Ta$_2$RuAu in I4/mmm | r2SCAN meta-GGA | DOS at E$_F$: 0.68 per eV per atom
Bi2IrSr6 in No. 189 | r²SCAN+rVV10 | DOS at E$_F$: 0.29 per eV per atom
Mn4ZnC2As in P-6m2 | r2SCAN meta-GGA | DOS at E$_F$: 0.27 per eV per atom
NbWB3 in Cmcm | r2SCAN meta-GGA | DOS at E$_F$: 0.31 per eV per atom
MgPd$_6$Al$_8$ in R$\bar{3}$ | r2SCAN meta-GGA | DOS at E$_F$: 0.24 per eV per atom
CaMg2Pt2 in I4/mmm | r2SCAN meta-GGA | DOS at E$_F$: 0.34 per eV per atom
Y$_5$Si$_2$Sb in I4/mcm | r2SCAN meta-GGA | DOS at E$_F$: 0.71 per eV per atom
BaCa$_2$Zn$_3$ in P4/mmm | r2SCAN meta-GGA | DOS at E$_F$: 0.71 per eV per atom
Y$_3$Zn$_2$Al in P$\bar{3}$m1 | r2SCAN meta-GGA | DOS at E$_F$: 0.70 per eV per atom
La$_2$InBi in Cmcm | r²SCAN+rVV10 | DOS at E$_F$: 0.42 per eV per atom
TaNbCAs in P6$_3$mc | r2SCAN meta-GGA | DOS at E$_F$: 0.31 per eV per atom
La$_8$CO$_4$N$_3$ in R$\bar{3}$m | r2SCAN meta-GGA | DOS at E$_F$: 0.28 per eV per atom
La2Al in P-62m | r2SCAN meta-GGA | DOS at E$_F$: 0.74 per eV per atom
Hf$_3$Cu$_2$Ga$_4$ in Cm | r2SCAN meta-GGA | DOS at E$_F$: 0.42 per eV per atom
Sr$_3$Ag$_2$Au$_4$ in C2/m | r2SCAN meta-GGA | DOS at E$_F$: 0.31 per eV per atom
Y3RhIr2Zn2Sn in Amm2 | r2SCAN meta-GGA | DOS at E$_F$: 0.64 per eV per atom